When an O atom (bonded to 1 In, 1 Ga and 1 Zn; 3.53 Å from the defect) at an O vacancy (charge +2; the missing O was bonded to 2 In, 1 Ga and 1 Zn; nearest metals Zn at 2.2 Å, In at 2.5 Å, In at 2.6 Å, Ga at 3.0 Å and Ga at 3.3 Å) in reduced-density amorphous InGaZnO4 (ρ = 5.53 g cm⁻³) is calculated with DFT-r2SCAN (remark: such values missed their lab check; a learned potential made the glass; includes a lasting rearrangement of the glass), the quadrupole coupling C_Q of ¹⁷O is 5.54 MHz and the field-gradient asymmetry η is 0.17.